Computed values

According to r2SCAN+rVV10, the etch step HF(g) → F (on 1 Al) + H (on 1 Al and 2 Ni) (HF breaking its H-F bond) on bare (110) facet of NiAl (0.92 nm² cell) has an atomic charge of the reacting F atom at the transition state from Bader analysis of -0.81 e and an atomic charge of the reacting H atom at the transition state from Bader analysis of 0.35 e. At the r2SCAN+rVV10 level, the etch step *ReF4 + *F → ReF5(g) (the Re is an adatom, and takes F from the terrace) on Re(0001) with 1.0×10¹⁴ cm⁻² F adsorbed on the terrace (1.05 nm² cell) shows an atomic charge of the reacting F atom at the transition state from Bader analysis of -0.67 e. At the r2SCAN+rVV10 level, the ligand transfer F* + Ga(CH3)3 → CH3* + GaF(CH3)2, which hands CH3 to a top Zn atom (originally bonded to 4 F and 1 O) on fluorinated w-ZnO(10-10) (11.9 F/nm²) (1.34 nm² cell) (remark: the surface is metastable, as it has a lower form) shows an atomic charge of the reacting F atom at the transition state from Bader analysis of -0.78 e, an atomic charge of the reacting Ga atom at the transition state from Bader analysis of 1.45 e and an atomic charge of the reacting C atom at the transition state from Bader analysis of -0.46 e. At the r2SCAN+rVV10 level, the etch step *MoO2F + *F → MoO2F2(g) (the Mo is an adatom, and takes F from the terrace) on Mo(110) with 0.9×10¹⁴ cm⁻² F adsorbed on the terrace (1.12 nm² cell) shows an atomic charge of the reacting F atom at the transition state from Bader analysis of -0.73 e. At the r2SCAN+rVV10 level, the ligand transfer F* + Al(CH3)3 → CH3* + AlF(CH3)2, which hands CH3 to a top Al atom (originally bonded to 6 F) on 6-coordinate surface site on α-AlF3(01-12) (1.92 nm² cell) (remark: the saddle may be that of another motion) shows an atomic charge of the reacting F atom at the transition state from Bader analysis of -0.93 e and an atomic charge of the reacting C atom at the transition state from Bader analysis of -0.70 e. At the r2SCAN+rVV10 level, the etch step *RuOF + *F → RuOF2(g) (the Ru is an adatom, and takes F from the terrace) on Ru(0001) with 1.0×10¹⁴ cm⁻² F adsorbed on the terrace (1.01 nm² cell) shows an atomic charge of the reacting F atom at the transition state from Bader analysis of -0.67 e. At the r2SCAN+rVV10 level, the ligand transfer F* + BCl3 → Cl* + BFCl2, which hands Cl to a top Ca atom (originally bonded to 7 F) on CaF2(111) (1.52 nm² cell) (remark: the saddle may be that of another motion) shows an atomic charge of the reacting F atom at the transition state from Bader analysis of -0.87 e, an atomic charge of the reacting B atom at the transition state from Bader analysis of 2.20 e and an atomic charge of the reacting Cl atom at the transition state from Bader analysis of -0.73 e. According to r2SCAN+rVV10, the ligand transfer F* + SiCl3(CH3) → Cl* + SiFCl2(CH3), which hands Cl to a top Si atom (originally bonded to 3 O and 1 F) on α-cristobalite SiO2(101) with an F coverage of 4.9 nm⁻² (1.63 nm² cell) has an atomic charge of the reacting F atom at the transition state from Bader analysis of -0.91 e and an atomic charge of the reacting Cl atom at the transition state from Bader analysis of -0.72 e. According to r2SCAN+rVV10, the ligand transfer F* + SiCl4 → Cl* + SiFCl3, which hands Cl to a top La atom (originally bonded to 9 F; already with 2 Cl in place of as many F) on LaF3(0001) (1.33 nm² cell) (remark: other bonds change too) has an atomic charge of the reacting F atom at the transition state from Bader analysis of -0.89 e, an atomic charge of the reacting Si atom at the transition state from Bader analysis of 3.07 e and an atomic charge of the reacting Cl atom at the transition state from Bader analysis of -0.72 e. At the r2SCAN+rVV10 level, the etch step *CuF + *F → CuF2(g) (the Cu is an adatom, and takes F from the terrace) on Cu(100) with 3.9 F per nm² on its terrace (1.01 nm² cell) shows an atomic charge of the reacting F atom at the transition state from Bader analysis of -0.72 e. At the r2SCAN+rVV10 level, the ligand transfer F* + Si(CH3)4 → CH3* + SiF(CH3)3, which hands CH3 to a top Zn atom (originally bonded to 5 F) on ZnF2(110) (1.65 nm² cell) shows an atomic charge of the reacting F atom at the transition state from Bader analysis of -0.83 e, an atomic charge of the reacting Si atom at the transition state from Bader analysis of 2.85 e and an atomic charge of the reacting C atom at the transition state from Bader analysis of -0.40 e. According to r2SCAN+rVV10, the etch step HF(g) → F (on 3 Co) + H (on 3 Co) (HF breaking its H-F bond) on bare cobalt (0001) facet (0.84 nm² cell) has an atomic charge of the reacting F atom at the transition state from Bader analysis of -0.66 e and an atomic charge of the reacting H atom at the transition state from Bader analysis of 0.08 e.